Q: What does r2SCAN+rVV10 give for Pm-3m LaAlO3(110) on Pnma Ca2GeO4(010)?
A: The work of separation (WoS) is 1.72 J m⁻², the shortest interatomic distance across the interface is 2.00 angstrom and the dipole potential step across the interface is 1.60 eV.

Q: What does r2SCAN+rVV10 give for HfPdSn(110) on top of TlSbTe2(10-14)?
A: The work of separation (WoS) is 1.66 J m⁻², the shortest interatomic distance across the interface is 2.58 angstrom and the dipole potential step across the interface is 0.0169 eV.

Task: estimate the r2SCAN+rVV10 result for δ-NbN(100) on top of Mg2Si(111) (remark: this method failed a lab check: work of separation).
Answer: work of separation (WoS) 0.979 J m⁻²

Q: What does r2SCAN+rVV10 give for Mg2Si(110) on top of MgO(100)?
A: The work of separation (WoS) is 0.491 J m⁻², the shortest interatomic distance across the interface is 2.10 angstrom and the dipole potential step across the interface is 1.26 eV.

Task: estimate the r2SCAN+rVV10 result for Pnma CuSbS2(001) on Cmcm TlI(111).
Answer: work of separation (WoS) 0.341 J m⁻², shortest interatomic distance across the interface 2.64 angstrom and dipole potential step across the interface 0.169 eV

Q: What does r2SCAN+rVV10 give for PtSn(10-10) on top of cubic TaN(100)?
A: The work of separation (WoS) is 1.36 J m⁻², the shortest interatomic distance across the interface is 2.30 angstrom and the Φ(PtSn) − Φ(TaN) is 1.34 eV.

Task: estimate the r2SCAN+rVV10 result for TiGe2(111) on top of CaH2(011) (remark: this method failed a lab check: work of separation).
Answer: work of separation (WoS) 1.14 J m⁻²

Q: What does r2SCAN+rVV10 give for Rh(111) on In2O3(110) (bixbyite structure) (remark: this method failed a lab check: a work of adhesion's change between two substrates)?
A: The interfacial cleavage energy is 1.87 J m⁻², the adhesion energy Wad (capped at twice the metal's surface energy) is 1.87 J m⁻² and the contact angle (CA) is 107 degrees.

Q: What does r2SCAN+rVV10 give for TmTl(100) on top of AgIn5Se8(001) (remark: this method failed a lab check: work of separation)?
A: The work of separation (WoS) is 3.35 J m⁻².

Task: estimate the r2SCAN+rVV10 result for Hf(10-10) on top of PtGe2(101), fit 3.
Answer: work of separation (WoS) 3.99 J m⁻², shortest interatomic distance across the interface 2.59 angstrom and Φ(Hf) − Φ(PtGe2) -0.706 eV

Task: estimate the r2SCAN+rVV10 result for cubic HfO2(110) on top of ZnGa2O4(110).
Answer: work of separation (WoS) 2.32 J m⁻², shortest interatomic distance across the interface 1.92 angstrom and dipole potential step across the interface -1.72 eV

Q: What does r2SCAN+rVV10 give for Fm-3m Co(100) on P6/mmm YB2(10-11)?
A: The work of separation (WoS) is 3.23 J m⁻², the shortest interatomic distance across the interface is 2.17 angstrom and the Φ(Co) − Φ(YB2) is 1.15 eV.

Task: estimate the r2SCAN+rVV10 result for W5Si3(101) on top of CaMg2Sb2(0001) (remark: this method failed a lab check: work of separation).
Answer: work of separation (WoS) 1.87 J m⁻²

Q: What does r2SCAN+rVV10 give for LaMg3(111) on top of hexagonal BN(0001) (remark: this method failed a lab check: work of separation)?
A: The work of separation (WoS) is 0.433 J m⁻².

Task: estimate the r2SCAN+rVV10 result for Fm-3m InTe(110) on P21/c Ba2TiO4(10-1) (remark: this method failed a lab check: work of separation).
Answer: work of separation (WoS) 0.825 J m⁻²

Task: estimate the r2SCAN+rVV10 result for Ru(0001) on top of Te4O9(0001) (remark: this method failed a lab check: work of separation).
Answer: work of separation (WoS) 1.62 J m⁻²